DFT results

Compound	Symmetry	System	experiment	Functional	Remark	Result
4H-SiC(0001), with one OH on each top Si atom	-	ordered monolayer of the silanetriol C8H20O3Si (O-H* + R-Si(OH)3 → O-Si(OH)2R* + H2O, R = octyl), coverage 4.07 molecules nm⁻², 1 per surface cell	-	rev-vdW-DF2	not checked against measurements; on the hexagonally stacked one of this polytype's two terraces; the silanes aren't cross-linked	grafting energy per molecule from the vapour onto the ungrafted surface (favourable when negative) -0.96 eV; monolayer formation energy per unit area from the uncoated surface and the gas (negative if favourable) -3.9 eV/nm²
clean (111) surface of platinum	-	reaction Ru(tmm)(CO)3 → C7H5O3Ru* + H* (by C-H scission; Ru(tmm)(CO)3 = tricarbonyl(trimethylenemethane)ruthenium) at a full inhibitor layer of butanethiol (bound by BuSH → C4H9S* + ½ H2; 5.4 per nm²), less one molecule per cell,, 1.67 nm² periodic slab model	-	optB88-vdW//r2SCAN+rVV10	not checked against measurements; an unconfirmed saddle	ETS relative to the separated reactants 0.61 eV; reaction barrier from the adsorbed state 1.41 eV; shift of the transition-state energy by the inhibitor, inhibited less uninhibited surface, each at its best site 2.82 eV
melt-quenched amorphous InGaZnO4 (quench rate 3 K/ps)	-	In atom (neighbours O at 2.04, 2.07, 2.11 and 2.11 Å; nearest metal Zn at 3.16 Å; 3.92 Å from the defect) at an O vacancy (charge +2; the missing O was bonded to 3 Ga; nearest metals Ga at 1.7 Å, Ga at 2.1 Å, Ga at 2.7 Å, Ga at 2.7 Å and In at 3.3 Å)	-	DFT-r2SCAN	not checked against measurements; a learned potential made the glass; includes a lasting rearrangement of the glass; without the cell's charged background, about 0.2 eV higher per unit of positive charge; with the core hole its sign may differ	ΔEB(In 1s, initial state) with respect to the pristine-film In average 0.32 eV; In 1s binding energy shift in the initial-state approximation, relative to the same atom without the defect -0.35 eV
bare Cu(111) as against amorphous SiO2 with 4.1 × 10¹⁴ OH/cm²	-	initial uptake of isopropoxodimethylaluminium after the inhibitor butanethiol (100 Pa; a full layer wherever it stays), precursor pressure of 10 Pa	-	transition-state theory on r2SCAN+rVV10 (no better than guessing on published processes)	this method missed its lab check on sticking probabilities; first steps on ideal surfaces, not a film's selectivity; one patch of a glass that a learned potential made; the reference surface relaxed to a lower form; the slab has a lower form; this approach missed its lab check on selectivity; uptake on Cu(111) is rough; uptake on SiO2 may be too high	log10[uptake rate on Cu(111) / uptake rate on SiO2] at 150 °C -37.8; log10[uptake rate on Cu(111) / uptake rate on SiO2] at 250 °C -31.7
polar o-ZrO2 with 12.5% of the cations replaced by Sn	-	σ = 0, single SQS configuration, Zr28Sn4O64	-	r2SCAN+rVV10	-	εr^S (static, mean) 25.2; εa at fixed strain (static, long axis) 20.1; ε22(0), electronic plus ionic, at fixed strain 26.3; static dielectric tensor component ε33 at fixed strain, with 3 along the polar axis c 29.2
surface-hydroxylated m-HfO2(-111) (2.3 OH_t and 2.3 OH_br per nm²)	-	O atom (in C3H9HfNO; bonded to H and Hf, and to Hf of the surface) of the adsorbed product of the step (O)2Hf(NEtMe)2* + H2O → (O)2Hf(NEtMe)(OH)* + HNEtMe (earlier: Hf(NEtMe)4 binds at O-H and loses NEtMe as HNEtMe, then the grafted group loses NEtMe as HNEtMe to another O-H), coverage 0.76 × 10¹⁴ cm⁻²	-	PBEsol ΔSCF on r2SCAN+rVV10 geometries	its lab check passed, but had no case like this; the product may have lower forms	BE(O 1s) relative to E_vac of the surface prior to adsorption (single-line experimental calibration) 536.63 eV; O 1s relative binding energy (substrate line set to zero) 1.28 eV
amorphous In-Ga-Zn oxide (In:Ga:Zn = 1:1:2)	-	O atom (neighbours Ga at 1.80 Å (which has 4 O), Ga at 2.06 Å (6 O), In at 2.11 Å (5 O); 3.51 Å from the defect) at an O vacancy (charge 0; the missing O was bonded to 1 In, 1 Ga and 2 Zn; nearest metals Zn at 1.6 Å, Zn at 1.7 Å, In at 2.1 Å, Ga at 2.9 Å and Ga at 3.7 Å), 1 eV broadening, energy scale calibrated to ZnO's measured peak	-	r2SCAN with half a core hole	not checked against measurements; a learned potential made the glass; includes a lasting rearrangement of the glass	O K-edge σ_abs at peak 1 of 3 1.10 Mb; O K-edge absorption cross section at the 2nd of 3 peaks 0.82 Mb; O K-edge absorption cross section at the 3rd of 3 peaks 0.57 Mb
amorphous multicomponent oxide with In, Ga and Zn cations in a mole ratio of 5:1:6	-	O atom (bonded to 2 In and 2 Zn; 3.08 Å from the defect) at interstitial H (charge -1; as H on metal; nearest metals In at 1.9 Å, Zn at 1.9 Å, Zn at 3.0 Å, In at 3.1 Å and In at 3.3 Å)	-	DFT-r2SCAN	such values missed their lab check; a learned potential made the glass; usually not the lowest form at this charge	¹⁷O QCC (C_Q) 2.98 MHz; ηQ 0.84
F-covered Cu(111) at a coverage of 9.1 F atoms/nm², starting from the clean surface	-	in-plane supercell area: 0.66 nm2	-	r2SCAN+rVV10	-	average Bader charge, before surface modification, on surface Cu atoms that receive 1 added F -0.03 e; q_Cu from Bader analysis, averaged over surface Cu with 1 bonded added F, after modification 0.25 e; initial mean bond distance to back-bonded Cu neighbours, intact bonds, for surface Cu that takes up 1 added F 2.513 Å; mean Cu–Cu back-bond length after modification, intact back bonds of surface Cu bonded to 1 added F 2.501 Å
hexagonal SiC (4H, P6₃mc) with 1.3×10²¹ As atoms/cm³ occupying 2.78% of the Si positions	-	ordered array of neutral impurities on quasi-cubic (k) sites, 4 nearest-neighbor C, pure host's r2SCAN lattice, local symmetry 3m, spin-orbit coupling neglected	-	HSE06 on r2SCAN geometries	this method missed its lab check; another form is close in energy, and other methods may prefer it	calculated energy gap change of the dopant-free host with an equal number of excess electrons in a homogeneous neutralizing background -0.046 eV; electron optical effective mass (undoped host, same electron concentration, jellium background) 0.427 mₑ; unscreened plasma energy ħω_p of the undoped host at the same electron density in jellium 2.08 eV
Nb(CH3NCH2)(N(CH3)2) adsorbate on the Si-terminated (10-12) surface of NbSi2	-	-	-	rev-vdW-DF2	-	net Bader charge of the adsorbate -0.84 e; ΔWF on adsorption, 1.53 nm² per adsorbate -1.11 eV; largest harmonic frequency of the adsorbed species 3007 cm^-1
the reaction CH3C(O)2CHC(CH3)O* → acac* + O* on Ru(10-15)	-	acac: acetylacetonate	-	rev-vdW-DF2	this method missed its lab check	activation energy (Ea) relative to the adsorbed reactant state 0.55 eV
(10-10) surface of fluorinated wurtzite-type ZnO, 11.9 F atoms/nm²	-	reaction Zn(Me2amd)* + F* + H(Me2amd)(g) → Zn(Me2amd)2* + HF(g) (Me2amd = N,N'-dimethylacetamidinate) at a top Zn atom (originally bonded to 4 F and 1 O), in-plane supercell area: 1.34 nm2	-	r2SCAN+rVV10	not checked against measurements; the surface is metastable, as it has a lower form	reaction energy of the ligand's uptake -0.53 eV
the gas-phase reaction CoCp(CO)(NMe3) → CoCp(CO) + NMe3	-	-	-	r2SCAN-D4//PBE0-D3(BJ)	this method missed its lab check; a ground state's spin is unsure	DH_298 (bond dissociation enthalpy) 59.4 kJ/mol
gas-phase dissociative electron attachment e⁻ + FeCp(SiH3)(CO)2 → FeCp(CO)2⁻ + SiH3	-	-	-	B2GP-PLYP-D3(BJ)//ωB97X-D3(BJ)	not checked against measurements	reaction threshold energy from thermochemistry at 0 K 0.70 eV
amorphous TiO2 with 4.1 OH per 100 Å² of surface	-	reaction O-H* + HfCp2Me2 → O-Hf(C5H5)2Me* + CH4 (HfCp2Me2 = bis(cyclopentadienyl)dimethylhafnium), in-plane cell area 1.46 nm², pressure of the gas 10 Pa	-	transition-state theory on rev-vdW-DF2//r2SCAN+rVV10	this method missed its lab check on sticking probabilities; one patch of a glass that a learned potential made	log10(net TOF / s⁻¹) at 150 °C, without competing reactions 4.1; log10(net TOF / s⁻¹) at 250 °C, without competing reactions 3.5; log10(net TOF / s⁻¹) at 350 °C, without competing reactions 2.7; log10(net TOF / s⁻¹) at 450 °C, without competing reactions 2.0
methylated amorphous SiO2 as a model for SiOCH, with 2.8 Si–CH3 nm⁻² and 1.4 OH nm⁻²	-	reaction O-H* + MoCp2H2 → O-MoH(C5H5)2* + H2 (MoCp2H2 = bis(cyclopentadienyl)dihydridomolybdenum), 1.45 nm² periodic slab model	-	rev-vdW-DF2//r2SCAN+rVV10	r2SCAN+rVV10 missed its lab check on barriers; one patch of a glass that a learned potential made; the slab may have a lower form	reaction barrier from the adsorbed state 1.84 eV; ETS relative to the separated reactants 1.04 eV
isolated neutral He–Al diatomic system	-	in the lowest electronic state located	-	scalar-relativistic r2SCAN	-	HOMO energy at 1.2 Å -3.73 eV; HOMO energy at 1.3 Å -3.64 eV; HOMO energy at 1.4 Å -3.55 eV; HOMO energy at 1.5 Å -3.48 eV; HOMO energy at 1.6 Å -3.41 eV; HOMO energy at 1.8 Å -3.33 eV
isolated neutral Sr–Xe diatomic system	-	lowest electronic state found, interaction energy divided by the bare nuclear Coulomb repulsion	-	scalar-relativistic r2SCAN	not checked against measurements	ratio of the interatomic potential to the unscreened nuclear Coulomb repulsion at 0.8 Å 0.0169; ratio of the interatomic potential to the unscreened nuclear Coulomb repulsion at 0.9 Å 0.0122; ratio of the interatomic potential to the unscreened nuclear Coulomb repulsion at 1 Å 0.00921; ratio of the interatomic potential to the unscreened nuclear Coulomb repulsion at 1.1 Å 0.00709; ratio of the interatomic potential to the unscreened nuclear Coulomb repulsion at 1.2 Å 0.00549; ratio of the interatomic potential to the unscreened nuclear Coulomb repulsion at 1.3 Å 0.00427
5-layer stack of GaSe in AbbA BccB CaaC AbbA BccB stacking	-	sites labeled bottom to top, uppercase for anions and lowercase for cations	-	HSE06-D3(BJ) on r2SCAN+rVV10 geometries	not checked against measurements	electrostatic potential of the top vacuum region relative to the bottom one -62.1 mV; out-of-plane polarization P_2D (positive upward) -0.550 pC/m
gaseous RuH	-	name: ruthenium monohydride	-	PBE0-D3(BJ)//ωB97X-D3(BJ)	not checked against measurements; a ground state's spin is unsure	IE_ad 8.27 eV
dissociative ionization of gaseous WCl5(C2H4) into WCl4(C2H4) + Cl⁺ + 2 e⁻ by electron impact	-	-	-	ωB97M-V//ωB97X-D3(BJ)	not checked against measurements; a ground state's spin is unsure	reaction threshold energy from thermochemistry at 0 K 15.56 eV
beta-Si3N4	P6_3/m	complex formed by C incorporated on the N sublattice and H in an interstitial position, charge 0, on the N site with 3 Si at 1.73 to 1.74 Å, atom: Si with 3 N at 1.73 to 1.74 Å and 1 C at 1.82 Å, 1.8 Å from the defect	-	DFT-r2SCAN	-	QTAIM atomic charge of Si in the ground state 3.02 e; Δq_Bader(Si) relative to the pristine bulk -0.06 e
HF2⁻-induced splitting of SiH(GeH3)(SiH3)-GeH3 (SiGe model cluster) at its Si–Ge bond under aqueous conditions	-	3 added explicit waters, c(etchant) = 1 mol/L, along the associative path	-	PBE0-D3(BJ)/SMD//B3LYP-D4	this method missed its lab check; ωB97M-V's barriers for Ge and SiGe are far above those from measured etch rates	largest free energy barrier at 25 °C measured from the reactants or any preceding minimum 107.4 kJ/mol; log10 of the pseudo-first-order Eyring rate constant per bond in s⁻¹ at 25 °C and 1 mol/L etchant -6.0
pristine rhodium (111) substrate	-	intact adsorbed hexafluorobutadiene, coverage 1.01 × 10¹⁴ cm⁻²	-	r2SCAN on r2SCAN+rVV10 geometries	-	Φ (with adsorbate) 6.06 eV
oxygen interstitial near the heterointerface of an amorphous HfO2 film on amorphous In3GaZn2O8	-	inside the amorphous HfO2 film, 2.8 Å off interface 1, +2 state bonded to 3 hafnium and 1 oxygen, -2 state bonded to 3 hafnium	-	HISS	one site in one model; the defect moves or rebonds away from this site; a charge may be bound only by the small cell; the same calculation in HSE06 missed its lab check	U_eff = E(q+1) + E(q−1) − 2E(q) at q = +1 -0.35 eV
Ag5 cluster adsorbed on the bare TiN(111) surface with Ti termination	-	lowest-energy isomer identified, without surface reaction	-	DFT-PBEsol	the same calculation in r2SCAN+rVV10 missed its lab check; the slab's magnetism may be an artefact	energy released per atom when isolated adatoms aggregate into the cluster (positive if exothermic) 0.15 eV; E_form per atom (vs. bulk metal) -0.34 eV; binding energy per atom relative to free atoms (positive = bound) 3.42 eV; energy to split into supported clusters of 3 and 2 atoms 0.28 eV
wurtzite GaN	P6_3mc	Mn incorporated on the Ga sublattice	GaN (P63mc): defect level above the valence band 1.8 eV (for Mn, acceptor ionization energy), defect level below the conduction band 1.9 eV (film, for Mn, acceptor, optical absorption threshold)	DFT-HSE06	less sure for a partly filled d or f shell; the host's gap may be too narrow; this method missed its lab check	transition level ε(+1/+2) measured from the VBM 0.46 eV; transition level ε(+1/+2) measured down from the CBM 2.75 eV; transition level ε(0/+1) measured from the VBM 0.88 eV; transition level ε(0/+1) measured down from the CBM 2.33 eV; transition level ε(-1/0) measured from the VBM 1.59 eV; transition level ε(-1/0) measured down from the CBM 1.62 eV
amorphous Al2O3 with 7.2 OH per nm²	-	dicarbonyl(methylcyclopentadienyl)(nitrosyl)molybdenum adsorbed on a full inhibitor layer of aniline (bound by aniline + OH* → C6H6N* + H2O; 4.5 per nm²), less one molecule per cell,, 1.11 nm² cell, gas at 10 Pa	-	transition-state theory on optB88-vdW//r2SCAN+rVV10	not checked against measurements; one patch of a glass that a learned potential made; the slab has a lower form; with estimated vibrations	log10 of the equilibrium fractional coverage of the molecular (non-dissociated) precursor state at 250 °C, ignoring its reactions -6.9
polar Pca2₁ phase of ZrO2 with 18.8 cat.% Yb and compensating vacancies on 4.69% of O sites	-	no applied stress, random alloy modelled by one Zr26Yb6O61 SQS, single-domain, axis convention: 1 the longest axis, 3 parallel to P on the fluorite-referenced branch	-	r2SCAN+rVV10	the polar phase is strongly distorted	clamped-ion elastic stiffness C33 424 GPa
isolated neutral Be–Cu diatomic system	-	lowest state found, referenced to the free atoms	-	scalar-relativistic ωB97M-V	not checked against measurements	interaction energy at a separation of 0.1 Å 8267.2 eV; interaction energy at a separation of 0.125 Å 5765.3 eV; interaction energy at a separation of 0.15 Å 4201.2 eV; interaction energy at a separation of 0.2 Å 2402.9 eV; interaction energy at a separation of 0.25 Å 1472.5 eV; interaction energy at a separation of 0.3 Å 957.4 eV
organosilicate glass (SiCOH) with CH3/Si = 1 (Si22C22O33H66 model)	-	reaction Si-O + HCl → Si-Cl + H-O of one molecule with one Si-O bond, a single typical 1.63 Å bond between the attacked Si (bound to 3 O, 1 C) and the leaving O (bound to 2 Si, bond angle 133°)	-	r2SCAN on r2SCAN+rVV10 geometries	the same calculation in r2SCAN+rVV10 missed its lab check on reaction energies; the glass is a bond-switching model	reaction energy ΔE referenced to the isolated molecule and the bare glass, negative if favorable 0.56 eV